First-principles data

compound, case, method, remark, thermochemical threshold Eth(0 K) [eV]
gas-phase electron-impact process WCl5·py + e⁻ → WCl5 + py⁺ + 2 e⁻, py: pyridine, B2GP-PLYP-D3(BJ)//ωB97X-D3(BJ), not checked against measurements, 10.57
gas-phase dissociative electron attachment e⁻ + YH(NMe2)2 → Y(NMe2)2⁻ + H, -, B2GP-PLYP-D3(BJ)//ωB97X-D3(BJ), not checked against measurements, 2.27
"dissociative electron ionisation of isolated Fe(CO)4(N2) (products: Fe(CO)4, N2⁺, 2 e⁻)", -, r2SCAN-D4//ωB97X-D3(BJ), the double hybrid and the other functionals disagree; a ground state's spin is unsure, 16.27
fragmentation of an isolated Cr(C6H6)(CO)2 molecule into Cr(C6H6)(CO)⁻ and CO upon electron attachment, -, PBE0-D3(BJ)//ωB97X-D3(BJ), not checked against measurements; a ground state's spin is unsure, 1.36
the gas-phase dissociative electron attachment e⁻ + Nb(SiMe3)Cl4 → Nb(SiMe3)Cl3⁻ + Cl, -, B2GP-PLYP-D3(BJ)//ωB97X-D3(BJ), not checked against measurements, 1.26
gas-phase dissociative ionization e⁻ + CoCp(NCMe) → CoCp + MeCN⁺ + 2 e⁻, NCMe: acetonitrile, PBE0-D3(BJ)//ωB97X-D3(BJ), not checked against measurements; a ground state's spin is unsure, 13.35
the gas-phase dissociative ionization e⁻ + CrOCl4 → CrCl4⁺ + O + 2 e⁻, -, CCSD(T)//ωB97X-D3(BJ), not checked against measurements; some of this molecule's thresholds have a large triples correction, 12.33
gas-phase dissociative attachment (e + BH2(NiPr2) → NiPr2⁻ + BH2), -, ωB97M-V//ωB97X-D3(BJ), not checked against measurements, 4.89
the gas-phase dissociative electron attachment e⁻ + Co(MeCp)(chd) → Co(chd) + MeCp⁻, "chd: 1,3-cyclohexadiene", PBE0-D3(BJ)//ωB97X-D3(BJ), not checked against measurements; the double hybrid and the other functionals disagree; a ground state's spin is unsure, 2.42
the gas-phase dissociative ionization e⁻ + Mo(allyl)(CO)2 → Mo(CO)2 + allyl⁺ + 2 e⁻, -, CCSD(T)//ωB97X-D3(BJ), not checked against measurements; some of this molecule's thresholds have a large triples correction; a ground state's spin is unsure, 11.18
gas-phase ion-pair formation e⁻ + ScCl2(NEtMe) → ScCl2⁻ + NEtMe⁺ (rearranged) + e⁻, -, CCSD(T)//ωB97X-D3(BJ), not checked against measurements; spin-contaminated, 7.76
gas-phase ion-pair formation e⁻ + Cu(acac)(C2Me2) → Cu(C2Me2)⁺ + acac⁻ + e⁻, "C2Me2: 2-butyne, acac: acetylacetonato", ωB97M-V//ωB97X-D3(BJ), not checked against measurements, 7.41
gas-phase dissociative ionization e⁻ + SbH(tBu)2 → SbH(tBu)⁺ (rearranged) + tBu + 2 e⁻, -, B2GP-PLYP-D3(BJ)//ωB97X-D3(BJ), not checked against measurements, 9.55
gas-phase ion-pair formation e⁻ + TaCl3(OiPr)2 → TaCl2(OiPr)2⁺ + Cl⁻ + e⁻, -, r2SCAN-D4//ωB97X-D3(BJ), not checked against measurements, 6.12
gas-phase dissociative ionization e⁻ + Nb(iPr)F4 → Nb(iPr)F3⁺ + F + 2 e⁻, -, PBE0-D3(BJ)//ωB97X-D3(BJ), not checked against measurements, 12.34
gas-phase ion-pair formation e⁻ + Fe(CO)3(thf) → Fe(CO)2(thf)⁻ + CO⁺ + e⁻, thf: tetrahydrofuran, B2GP-PLYP-D3(BJ)//ωB97X-D3(BJ), not checked against measurements; spin-contaminated; a ground state's spin is unsure, 15.93
gas-phase ion-pair formation e⁻ + TiCl3(NMe2) → TiCl3⁻ + NMe2⁺ (rearranged) + e⁻, -, ωB97M-V//ωB97X-D3(BJ), "not checked against measurements; unsure, as CCSD(T) disagrees", 6.47
gas-phase dissociative ionization e⁻ + TiCl3(SMe) → TiCl3 + SMe⁺ (rearranged) + 2 e⁻, -, B2GP-PLYP-D3(BJ)//ωB97X-D3(BJ), not checked against measurements, 10.85
gas-phase dissociative electron attachment e⁻ + WOCl4(NCMe) → WCl4(NCMe)⁻ (rearranged) + O, NCMe: acetonitrile, r2SCAN-D4//ωB97X-D3(BJ), not checked against measurements, 3.82
electron-induced heterolytic dissociation Co(CF3)(CO)4 → Co(CF3)(CO)3⁻ + CO⁺ in the gas phase, -, PBE0-D3(BJ)//ωB97X-D3(BJ), not checked against measurements; the double hybrid and the other functionals disagree, 13.02
gas-phase dissociative ionization e⁻ + NbF5(SMe2) → NbF4(SMe2)⁺ + F + 2 e⁻, -, PBE0-D3(BJ)//ωB97X-D3(BJ), not checked against measurements, 12.22
gas-phase dissociative electron attachment e⁻ + Zr(tBu)(OMe)3 → Zr(OMe)3⁻ + tBu, -, PBE0-D3(BJ)//ωB97X-D3(BJ), not checked against measurements, 2.25
"hmds⁻-forming DEA pathway of gaseous SnF(hmds), e⁻ + SnF(hmds) → SnF + hmds⁻", hmds: bis(trimethylsilyl)amido, PBE0-D3(BJ)//ωB97X-D3(BJ), not checked against measurements, 1.04
gas-phase electron-impact dissociative ionization TaF4(NiPr2) + e⁻ → F⁺ + TaF3(NiPr2) + 2e⁻, -, B2GP-PLYP-D3(BJ)//ωB97X-D3(BJ), not checked against measurements, 23.44
gas-phase ion-pair formation e⁻ + NbCl4(NEtMe) → NbCl3(NEtMe)⁺ + Cl⁻ + e⁻, -, B2GP-PLYP-D3(BJ)//ωB97X-D3(BJ), not checked against measurements, 6.42
gas-phase ion-pair formation e⁻ + TeMePh → TeMe⁻ + Ph⁺ + e⁻, -, B2GP-PLYP-D3(BJ)//ωB97X-D3(BJ), not checked against measurements, 9.30
the gas-phase ion-pair formation e⁻ + Fe(CO)3(py) → Fe(CO)3⁻ + pyridine⁺ + e⁻, py: pyridine, PBE0-D3(BJ)//ωB97X-D3(BJ), not checked against measurements; a ground state's spin is unsure, 8.74
the gas-phase dissociative ionization e⁻ + ZrH(vinyl)3 → Zr(vinyl)3⁺ (rearranged) + H + 2 e⁻, -, r2SCAN-D4//ωB97X-D3(BJ), not checked against measurements, 8.44
gas-phase dissociative attachment (e + La(NCO)3 → NCO⁻ + La(NCO)2), -, PBE0-D3(BJ)//ωB97X-D3(BJ), not checked against measurements, 1.73
the gas-phase dissociative ionization e⁻ + Ge(NMe2)3 → Ge(NMe2)2 + NMe2⁺ (rearranged) + 2 e⁻, -, B2GP-PLYP-D3(BJ)//ωB97X-D3(BJ), not checked against measurements, 6.81
the gas-phase dissociative ionization e⁻ + Nb(iPr)Cl4 → Nb(iPr)Cl3 + Cl⁺ + 2 e⁻, -, B2GP-PLYP-D3(BJ)//ωB97X-D3(BJ), not checked against measurements, 16.15
the gas-phase dissociative ionization e⁻ + NbF3Cl2 → NbF3Cl + Cl⁺ + 2 e⁻, -, CCSD(T)//ωB97X-D3(BJ), not checked against measurements, 16.36